DFT results

crystal; system; functional; remark; result
a-Si4O5N2; reaction Si-O + NH3 → Si-NH2 + H-O of one molecule with one Si-O bond, single typical site: bond length 1.61 Å, Si under attack with 3 O and 1 N neighbors, departing O with 2 Si neighbors and a bond angle of 131°; r2SCAN+rVV10; "a learned potential made the glass; the attacked bond doesn't fully break"; "zero-point correction to the transition-state energy (relative to the free gas and the empty glass) 0.06 eV; zero-point correction to the reaction energy (from the free gas and the empty glass) 0.14 eV"
a-HfO2; reaction Hf-O + CH3OH → Hf-OCH3 + H-O of one molecule with one Hf-O bond, a single typical 2.2 Å bond between the attacked Hf (bound to 8 O) and the leaving O (bound to 3 Hf, angles to the bond 103° and 144°); r2SCAN+rVV10; "a learned potential made the glass; other bonds change too; the attacked bond doesn't fully break"; "zero-point correction to the transition-state energy (relative to the free gas and the empty glass) 0.07 eV; zero-point correction to the reaction energy (from the free gas and the empty glass) 0.16 eV"
porous carbon-doped oxide (SiCOH) with a methyl-to-silicon ratio of 2:3 (Si27C18O45H54 supercell); reaction Si-O + H2O → Si-OH + H-O of one molecule with one Si-O bond, local geometry of one 1.63 Å bond selected for low product-state energy: target Si linked to 3 O and 1 C, outgoing O to 2 Si with a bridging angle of 160°; r2SCAN+rVV10; "the glass is a bond-switching model; rough, as the saddle's unstable mode wasn't resolved"; zero-point correction to the transition-state energy (relative to the free gas and the empty glass) 0.04 eV
a-Na2Si2O5; reaction Si-O + H2O → Si-OH + H-O of one molecule with one Si-O bond, attack at Si with 4 O nearest neighbors, breaking a typical 1.63 Å bond to O, which has 2 Si and 1 Na neighbors and bond angles of 117° and 122° with that bond; r2SCAN+rVV10; "a learned potential made the glass; other bonds change too; the highest of 2 saddles; rough, as the saddle's unstable mode wasn't resolved; a higher saddle may lie on the way"; zero-point correction to the transition-state energy (relative to the free gas and the empty glass) 0.09 eV